(100) Ca2Pd3 surface (P4/mbm), 14.0 Å thick by r²SCAN -> theoretical band gap 0.0 eV
CaPtAs (P-6m2), (11-20) surface, 6.3 Å film by DFT-LDA (remark: doubtful: it includes the strain energy of another functional's geometry) -> surface energy 1.3 J/m²